DFT results

r²SCAN predicts that ScMo2 [P63/mmc, No. 194] has a logarithmic average phonon frequency ω_log in r2SCAN of 15.2 meV, a r2SCAN London penetration depth λL in the clean limit of 54 nm, a coherence length ξ of the defect-free superconductor of 60 nm, a r2SCAN superconducting gap anisotropy on the Fermi surface of 43 % and a r2SCAN product λ⟨ω²⟩ of EPC constant and mean square phonon frequency of 226 meV².
r²SCAN gives Be3Ti4N6 [R3m] a logarithmic average phonon frequency ω_log in r2SCAN of 34.5 meV, a r2SCAN London penetration depth λL in the clean limit of 56 nm, a r2SCAN superconducting coherence length in the clean limit of 88 nm, a r2SCAN superconducting gap anisotropy on the Fermi surface of 36 % and a r2SCAN product λ⟨ω²⟩ of EPC constant and mean square phonon frequency of 1020 meV².
r²SCAN gives Sc6O5N [P-3m1, No. 164] a logarithmic average phonon frequency ω_log in r2SCAN of 18.5 meV, a r2SCAN London penetration depth λL in the clean limit of 52 nm, a r2SCAN superconducting coherence length in the clean limit of 27 nm, a r2SCAN superconducting gap anisotropy on the Fermi surface of 57 %, a r2SCAN product λ⟨ω²⟩ of EPC constant and mean square phonon frequency of 819 meV² and a Jd (clean limit) of 142 MA/cm².
r²SCAN predicts that PmPt2B2C [I4/mmm] has a logarithmic average phonon frequency ω_log in r2SCAN of 21.3 meV, a r2SCAN London penetration depth λL in the clean limit of 54 nm, a r2SCAN superconducting coherence length in the clean limit of 27 nm, a r2SCAN superconducting gap anisotropy on the Fermi surface of 66 % and a r2SCAN product λ⟨ω²⟩ of EPC constant and mean square phonon frequency of 1460 meV².
r²SCAN predicts that Zr4NbN5 [I4/m] has a logarithmic average phonon frequency ω_log in r2SCAN of 13.3 meV, a r2SCAN London penetration depth λL in the clean limit of 46 nm, a r2SCAN superconducting coherence length in the clean limit of 33 nm, a r2SCAN superconducting gap anisotropy on the Fermi surface of 82 % and a r2SCAN product λ⟨ω²⟩ of EPC constant and mean square phonon frequency of 880 meV².
r²SCAN predicts that MgBeBN [P-3m1, No. 164] has a logarithmic average phonon frequency ω_log in r2SCAN of 61.7 meV, a r2SCAN London penetration depth λL in the clean limit of 89 nm, a r2SCAN superconducting coherence length in the clean limit of 43 nm, a r2SCAN superconducting gap anisotropy on the Fermi surface of 163 % and a r2SCAN product λ⟨ω²⟩ of EPC constant and mean square phonon frequency of 2900 meV².
r²SCAN gives NbTc2Ge [Fm-3m, No. 225] a logarithmic average phonon frequency ω_log in r2SCAN of 20.1 meV and a r2SCAN product λ⟨ω²⟩ of EPC constant and mean square phonon frequency of 112 meV².
r²SCAN predicts that fluorite-type PtGa2 [Fm-3m, No. 225] has a logarithmic average phonon frequency ω_log in r2SCAN of 8.9 meV, a r2SCAN London penetration depth λL in the clean limit of 30 nm, a r2SCAN superconducting coherence length in the clean limit of 415 nm, a r2SCAN superconducting gap anisotropy on the Fermi surface of 20 %, a r2SCAN product λ⟨ω²⟩ of EPC constant and mean square phonon frequency of 118 meV² and a Jd (clean limit) of 27 MA/cm².
r²SCAN predicts that PdBi2 [I4/mmm] has a logarithmic average phonon frequency ω_log in r2SCAN of 4.6 meV, a r2SCAN London penetration depth λL in the clean limit of 47 nm, a r2SCAN superconducting coherence length in the clean limit of 110 nm, a r2SCAN superconducting gap anisotropy on the Fermi surface of 43 % and a r2SCAN product λ⟨ω²⟩ of EPC constant and mean square phonon frequency of 51 meV².
r²SCAN gives Sc3O2N [P-3m1] a logarithmic average phonon frequency ω_log in r2SCAN of 33.8 meV, a r2SCAN London penetration depth λL in the clean limit of 39 nm, a r2SCAN superconducting coherence length in the clean limit of 112 nm, a r2SCAN superconducting gap anisotropy on the Fermi surface of 52 %, a r2SCAN product λ⟨ω²⟩ of EPC constant and mean square phonon frequency of 874 meV² and a Jd (clean limit) of 61 MA/cm².
r²SCAN predicts that Y2Sc3Se5 [R-3m, No. 166] has a logarithmic average phonon frequency ω_log in r2SCAN of 10.4 meV, a r2SCAN London penetration depth λL in the clean limit of 52 nm, a r2SCAN superconducting coherence length in the clean limit of 46 nm, a r2SCAN superconducting gap anisotropy on the Fermi surface of 57 % and a r2SCAN product λ⟨ω²⟩ of EPC constant and mean square phonon frequency of 182 meV².
r²SCAN gives Ba2Pt2Au [Immm, No. 71] a logarithmic average phonon frequency ω_log in r2SCAN of 6.7 meV and a λ⟨ω²⟩ of 23 meV².
r²SCAN gives Hf6Te2S [P-3m1, No. 164] a logarithmic average phonon frequency ω_log in r2SCAN of 11.1 meV and a λ⟨ω²⟩ of 36 meV².
r²SCAN predicts that Cu5CdSn2Te4Se4 [P-42m] has a logarithmic average phonon frequency ω_log in r2SCAN of 8.8 meV and a λ⟨ω²⟩ of 24 meV².
r²SCAN predicts that MgZn2-type ScTc2 has a logarithmic average phonon frequency ω_log in r2SCAN of 12.1 meV, a r2SCAN London penetration depth λL in the clean limit of 73 nm, a coherence length ξ of the defect-free superconductor of 7 nm, a r2SCAN superconducting gap anisotropy on the Fermi surface of 48 % and a r2SCAN product λ⟨ω²⟩ of EPC constant and mean square phonon frequency of 434 meV².
r²SCAN gives Sc8AsSe7 [Fm-3m, No. 225] a logarithmic average phonon frequency ω_log in r2SCAN of 15.8 meV, a r2SCAN London penetration depth λL in the clean limit of 59 nm, a r2SCAN superconducting coherence length in the clean limit of 229 nm, a r2SCAN superconducting gap anisotropy on the Fermi surface of 67 % and a r2SCAN product λ⟨ω²⟩ of EPC constant and mean square phonon frequency of 176 meV².
r²SCAN gives Li6RhH8 [Fm-3m, No. 225] a logarithmic average phonon frequency ω_log in r2SCAN of 69.1 meV and a r2SCAN product λ⟨ω²⟩ of EPC constant and mean square phonon frequency of 3879 meV².
r²SCAN predicts that ScPtAl2 [Cmcm, No. 63] has a logarithmic average phonon frequency ω_log in r2SCAN of 17.5 meV and a r2SCAN product λ⟨ω²⟩ of EPC constant and mean square phonon frequency of 172 meV².
r²SCAN predicts that NbW2C3 [P-6m2, No. 187] has a logarithmic average phonon frequency ω_log in r2SCAN of 26.5 meV, a r2SCAN London penetration depth λL in the clean limit of 64 nm, a r2SCAN superconducting coherence length in the clean limit of 160 nm, a r2SCAN superconducting gap anisotropy on the Fermi surface of 82 % and a r2SCAN product λ⟨ω²⟩ of EPC constant and mean square phonon frequency of 741 meV².
r²SCAN gives TaNb4C4N [C2/m, No. 12] a logarithmic average phonon frequency ω_log in r2SCAN of 20.9 meV, an intrinsic London penetration depth of 46 nm, a r2SCAN superconducting coherence length in the clean limit of 22 nm, a r2SCAN superconducting gap anisotropy on the Fermi surface of 26 % and a r2SCAN product λ⟨ω²⟩ of EPC constant and mean square phonon frequency of 1248 meV².
r²SCAN predicts that Hf6NbN8 [Fm-3m] has a logarithmic average phonon frequency ω_log in r2SCAN of 20.6 meV, a r2SCAN London penetration depth λL in the clean limit of 55 nm, a r2SCAN superconducting coherence length in the clean limit of 33 nm, a r2SCAN superconducting gap anisotropy on the Fermi surface of 26 % and a r2SCAN product λ⟨ω²⟩ of EPC constant and mean square phonon frequency of 1203 meV².
r²SCAN predicts that Nb4C3O2 [R-3m, No. 166] has a logarithmic average phonon frequency ω_log in r2SCAN of 21.0 meV, a r2SCAN London penetration depth λL in the clean limit of 91 nm, a r2SCAN superconducting coherence length in the clean limit of 5 nm, a r2SCAN superconducting gap anisotropy on the Fermi surface of 23 % and a r2SCAN product λ⟨ω²⟩ of EPC constant and mean square phonon frequency of 1659 meV².
r²SCAN predicts that YB12 [Fm-3m, No. 225] has a logarithmic average phonon frequency ω_log in r2SCAN of 44.5 meV and a r2SCAN product λ⟨ω²⟩ of EPC constant and mean square phonon frequency of 1097 meV².
r²SCAN predicts that HfTa2Nb4 [I4/mmm, No. 139] has a logarithmic average phonon frequency ω_log in r2SCAN of 10.9 meV, a r2SCAN London penetration depth λL in the clean limit of 50 nm, a r2SCAN superconducting coherence length in the clean limit of 10 nm, a r2SCAN superconducting gap anisotropy on the Fermi surface of 23 %, a r2SCAN product λ⟨ω²⟩ of EPC constant and mean square phonon frequency of 304 meV² and a Jd (clean limit) of 380 MA/cm².
r²SCAN predicts that Pd2PoTe [P-6m2] has a logarithmic average phonon frequency ω_log in r2SCAN of 8.7 meV, a r2SCAN London penetration depth λL in the clean limit of 49 nm, a r2SCAN superconducting coherence length in the clean limit of 239 nm, a r2SCAN superconducting gap anisotropy on the Fermi surface of 34 % and a r2SCAN product λ⟨ω²⟩ of EPC constant and mean square phonon frequency of 71 meV².
r²SCAN predicts that Ti2Nb2In [I4/mmm] has a logarithmic average phonon frequency ω_log in r2SCAN of 16.6 meV, a r2SCAN London penetration depth λL in the clean limit of 55 nm, a r2SCAN superconducting coherence length in the clean limit of 132 nm, a r2SCAN superconducting gap anisotropy on the Fermi surface of 65 % and a r2SCAN product λ⟨ω²⟩ of EPC constant and mean square phonon frequency of 226 meV².
r²SCAN gives LiLaMg2 [F-43m, No. 216] a logarithmic average phonon frequency ω_log in r2SCAN of 11.2 meV and a λ⟨ω²⟩ of 50 meV².
r²SCAN gives NaCl-type ZrAs a logarithmic average phonon frequency ω_log in r2SCAN of 12.5 meV, a r2SCAN London penetration depth λL in the clean limit of 45 nm, a r2SCAN superconducting coherence length in the clean limit of 72 nm, a r2SCAN superconducting gap anisotropy on the Fermi surface of 68 %, a r2SCAN product λ⟨ω²⟩ of EPC constant and mean square phonon frequency of 196 meV² and a Jd (clean limit) of 70 MA/cm².
r²SCAN gives Ti2VWC4 [P2/m] a logarithmic average phonon frequency ω_log in r2SCAN of 29.7 meV, a r2SCAN London penetration depth λL in the clean limit of 52 nm, a r2SCAN superconducting coherence length in the clean limit of 52 nm, a r2SCAN superconducting gap anisotropy on the Fermi surface of 56 %, a r2SCAN product λ⟨ω²⟩ of EPC constant and mean square phonon frequency of 1292 meV² and a Jd (clean limit) of 72 MA/cm².
r²SCAN gives Heusler LuNi2Sn a logarithmic average phonon frequency ω_log in r2SCAN of 9.9 meV, an intrinsic London penetration depth of 62 nm, a r2SCAN superconducting coherence length in the clean limit of 225 nm, a r2SCAN superconducting gap anisotropy on the Fermi surface of 55 % and a r2SCAN product λ⟨ω²⟩ of EPC constant and mean square phonon frequency of 81 meV².